Computed values

Calculations on CsAgPSe3 in P21/c, no. 14 with r2SCAN+rVV10 yield a formation energy of -0.63 eV atom⁻¹. Calculations on Ba6SrCa5 in C2/m, no. 12 with r²SCAN yield a formation energy of 0.04 eV atom⁻¹. Calculations on Ca3TeO6 (tricalcium tellurate) in R-3, no. 148 with r²SCAN yield a formation energy of -2.59 eV atom⁻¹. With r2SCAN+rVV10, we obtain for BiGaCl in P-1, no. 2 a formation energy of -0.58 eV atom⁻¹.